Computed values

CsSnI2Br perovskite in No. 123 / DFT (PBEsol) / shear modulus (VRH average) 8.68 GPa / Hill Young's modulus EH 22.65 GPa / elastic modulus C11 46.31 GPa / elastic modulus C12 4.43 GPa / elastic modulus C13 6.00 GPa / elastic modulus C33 48.56 GPa
AlN in No. 225, pressurized to 10 GPa / PW91 / shear modulus (VRH average) 253.8 GPa / Hill Young's modulus EH 591.3 GPa / enthalpy referenced to the hexagonal wurtzite (WZ) structure 19.92 meV per atom; vs observed: AlN (P63mc) at ambient pressure: shear modulus 127 GPa (ceramic, hot pressed, 1% porosity); AlN (hexagonal, P63mc) at ambient pressure: Young's modulus 350 GPa (ceramic, approximate)
GaY2N3 in No. 156 / MACE-MPA-0 (machine-learned potential) / shear modulus (VRH average) 40.36 GPa / Hill Young's modulus EH 107.3 GPa / elastic modulus C11 165.3 GPa / elastic modulus C12 95.65 GPa / elastic modulus C13 79.48 GPa / elastic modulus C33 122.9 GPa
CuAu-ordered CuInS2 in No. 115, pressurized to 2 GPa / DFT (PBEsol) / shear modulus (VRH average) 25.54 GPa / Hill Young's modulus EH 69.68 GPa / elastic modulus C11 132.8 GPa / elastic modulus C12 50.45 GPa / elastic modulus C13 74.65 GPa / elastic modulus C33 105.2 GPa
PtNi3GeSi3 in No. 6 / MACE-MPA-0 (machine-learned potential) / shear modulus (VRH average) 67.98 GPa / Hill Young's modulus EH 178.4 GPa / Poisson's ratio (Hill) 0.312 / longitudinal acoustic velocity (polycrystalline average) 5.499 km/s / speed of sound (shear waves, polycrystal) 2.875 km/s / Debye temperature from elastic constants 403.9 K
ZnSiO3 in No. 155 / MACE-MPA-0 (machine-learned potential) / shear modulus (VRH average) 77.76 GPa / Hill Young's modulus EH 207.1 GPa / elastic modulus C11 315.0 GPa / elastic modulus C12 191.9 GPa / elastic modulus C13 102.8 GPa / elastic modulus C33 417.8 GPa
ordered Sc0.5In0.5N in No. 12 / PET-OMAD-S (machine-learned potential) / shear modulus (VRH average) 111.7 GPa / Hill Young's modulus EH 277.8 GPa / Poisson's ratio (Hill) 0.244 / longitudinal acoustic velocity (polycrystalline average) 7.092 km/s / speed of sound (shear waves, polycrystal) 4.128 km/s / Debye temperature from elastic constants 597.3 K
InGa2As3 in P3m1 / DFT (PBEsol) (remark: doubtful) / shear modulus (VRH average) 31.68 GPa / Hill Young's modulus EH 81.38 GPa / elastic modulus C11 105.9 GPa / elastic modulus C12 46.78 GPa / elastic modulus C13 33.05 GPa / elastic modulus C33 128.9 GPa